DFT results

With HSE06-D3(BJ)//r2SCAN+rVV10 with a CCSD(T) cluster correction, we obtain for the etch step (*Si)3SiF + H2O(g) → (*Si)2SiF(OH) + *SiH (H2O breaking the Si-Si back bond) on Si(111):F (1 F per top Si) (1.15 nm² cell) (remark: r2SCAN+rVV10 missed its lab check on barriers) an E_a (from the adsorbed state) of 1.69 eV, an E_TS (relative to separated reactants) of 1.50 eV, an activation energy of the reverse reaction of 1.74 eV and a ΔE‡_overall (maximum of E_j − E_i with state j after state i) of 1.69 eV.
Calculations on the reaction MoO2Br* + H2 → MoHOBr(OH)* on amorphous SiO₂ with 4.1 OH per nm², carrying the product of O-H* + MoO₂Br₂ → O-MoO₂Br* + HBr (1.45 nm² cell) with ωB97M-V//r2SCAN+rVV10 (remark: not checked against measurements; a lower path may exist; one patch of a glass that a learned potential made; the slab has a lower form) yield an activation barrier relative to the adsorbed state of 1.57 eV and an apparent activation energy relative to the separated reactants of 1.43 eV.
Calculations on the reaction Si2H6(g) → Si2H5* + H* (dissociative adsorption) at the two atoms of one dimer (bare Si and bare Si) on clean Ge(001)-2×1, with its top layer of Si (2.56 nm² cell) with RPBE//r2SCAN+rVV10 (remark: r2SCAN+rVV10 missed its lab check on barriers) yield an E_a from the adsorbed state of 0.18 eV, a TS energy vs. separated reactants of 0.36 eV, a reverse reaction barrier of 1.88 eV and an overall barrier height, largest energy difference between any state and a later, higher one of 0.36 eV.